First-principles data

| crystal | symmetry | system | theory | remark | result | lab value |
|---|---|---|---|---|---|---|
| tetragonal MgZnO2 | P-4m2, tetragonal | -1.5% isotropic strain within the (001) plane | PBEsol on HSE06 bands+SOC | - | isotropically averaged electron mobility μ_e at 300 K 195.6 cm2/V·s; average in-plane electron mobility at 300 K (strain plane) 196.8 cm2/V·s; electron mobility perpendicular to the strained plane at 300 K 193.1 cm2/V·s | - |
| trigonal YAlN2 | P3m1, trigonal | - | PBEsol on HSE06 bands+SOC | - | isotropically averaged electron mobility μ_e at 300 K 377.2 cm2/V·s; electron mobility perpendicular to the c axis at 300 K 415.0 cm2/V·s; electron mobility parallel to c at 300 K 301.5 cm2/V·s; longitudinal electron mobility (parallel to stress, 300 K) 415.0 cm2/V·s; mean electron mobility transverse to the applied stress at 300 K 358.3 cm2/V·s | - |
| wurtzite zinc telluride | - | -1.2% isotropic strain within the (0001) plane | PBEsol on HSE06 bands+SOC | - | isotropically averaged electron mobility μ_e at 300 K 1223 cm2/V·s; average in-plane electron mobility at 300 K (strain plane) 1127 cm2/V·s; electron mobility perpendicular to the strained plane at 300 K 1415 cm2/V·s; p-type carrier mobility at 300 K (orientational average) 213.9 cm2/V·s; 300 K average hole mobility in the plane of the applied strain 269.1 cm2/V·s; out-of-plane hole mobility at 300 K (normal to the strain plane) 103.5 cm2/V·s | ZnTe (F-43m): hole mobility 0.01 m²/(V s), or 100 cm²/(V s) (300 K, p-type); ZnTe (phase not stated): electron mobility 340 cm²/(V s) (298 K, measured on illuminated samples) |
| Ge2Si | I-4m2 | +3% shear strain between [001] and [110] | PBEsol on HSE06 bands+SOC | doubtful | isotropically averaged electron mobility μ_e at 300 K 537.6 cm2/V·s | - |
| rhombohedral GaBAs2 | R3m, rhombohedral | - | PBEsol on HSE06 bands+SOC | doubtful: the result may have an error that comes from the set-up or the analysis | isotropically averaged electron mobility μ_e at 300 K 254.5 cm2/V·s; electron mobility perpendicular to the c axis at 300 K 261.9 cm2/V·s; electron mobility parallel to c at 300 K 239.7 cm2/V·s; average in-plane electron mobility at 300 K (strain plane) 250.8 cm2/V·s; electron mobility perpendicular to the strained plane at 300 K 261.9 cm2/V·s; p-type carrier mobility at 300 K (orientational average) 988.3 cm2/V·s | - |
| trigonal MgZn3O4 | P3m1, trigonal | - | PBEsol on HSE06 bands+SOC | - | isotropically averaged electron mobility μ_e at 300 K 239.2 cm2/V·s; electron mobility perpendicular to the c axis at 300 K 259.6 cm2/V·s; electron mobility parallel to c at 300 K 198.3 cm2/V·s; longitudinal electron mobility (parallel to stress, 300 K) 198.3 cm2/V·s; mean electron mobility transverse to the applied stress at 300 K 259.6 cm2/V·s | - |
| wurtzite magnesium selenide | - | uniaxial [1-100] strain of +1.5% | PBEsol on HSE06 bands+SOC | - | isotropically averaged electron mobility μ_e at 300 K 289.8 cm2/V·s; longitudinal electron mobility (parallel to stress, 300 K) 304.4 cm2/V·s; mean electron mobility transverse to the applied stress at 300 K 282.5 cm2/V·s; p-type carrier mobility at 300 K (orientational average) 21.64 cm2/V·s; hole mobility along the stress direction at 300 K 11.20 cm2/V·s; μ_p (⊥ stress, avg., 300 K) 26.87 cm2/V·s | - |
| cubic AlN (aluminum nitride) | Fm-3m, cubic | external pressure of 5 GPa | PBEsol on HSE06 bands+SOC | - | isotropically averaged electron mobility μ_e at 300 K 812.9 cm2/V·s; p-type carrier mobility at 300 K (orientational average) 77.36 cm2/V·s | AlN (P63mc) at ambient pressure: electron mobility 426 cm²/(V s); AlN (wurtzite, P63mc) at ambient pressure: hole mobility 14 cm²/(V s) (300 K, intrinsic) |
| MgZnS2 | R3m | - | PBEsol on HSE06 bands+SOC | - | isotropically averaged electron mobility μ_e at 300 K 316.9 cm2/V·s; electron mobility perpendicular to the c axis at 300 K 329.4 cm2/V·s; electron mobility parallel to c at 300 K 291.9 cm2/V·s; p-type carrier mobility at 300 K (orientational average) 21.03 cm2/V·s; μ_h in the basal plane at 300 K 27.16 cm2/V·s; μ_h (∥ c, 300 K) 8.757 cm2/V·s | - |
| RuAsP | Pmn21 | +3% biaxial strain in the (001) plane | PBEsol on HSE06 bands+SOC | - | isotropically averaged electron mobility μ_e at 300 K 90.63 cm2/V·s; average in-plane electron mobility at 300 K (strain plane) 112.1 cm2/V·s; electron mobility perpendicular to the strained plane at 300 K 47.62 cm2/V·s; p-type carrier mobility at 300 K (orientational average) 390.4 cm2/V·s; 300 K average hole mobility in the plane of the applied strain 273.1 cm2/V·s; out-of-plane hole mobility at 300 K (normal to the strain plane) 625.2 cm2/V·s | - |
| Li2HfN2 | P-3m1 | - | PBEsol on HSE06 bands+SOC | - | isotropically averaged electron mobility μ_e at 300 K 43.49 cm2/V·s; electron mobility perpendicular to the c axis at 300 K 58.88 cm2/V·s; electron mobility parallel to c at 300 K 12.70 cm2/V·s; p-type carrier mobility at 300 K (orientational average) 96.24 cm2/V·s; μ_h in the basal plane at 300 K 128.0 cm2/V·s; μ_h (∥ c, 300 K) 32.71 cm2/V·s | - |
| delafossite silver aluminum oxide | R-3m, rhombohedral | +1% isotropic strain within the (0001) plane | PBEsol on HSE06 bands+SOC | - | isotropically averaged electron mobility μ_e at 300 K 113.0 cm2/V·s; average in-plane electron mobility at 300 K (strain plane) 69.38 cm2/V·s; electron mobility perpendicular to the strained plane at 300 K 200.1 cm2/V·s | - |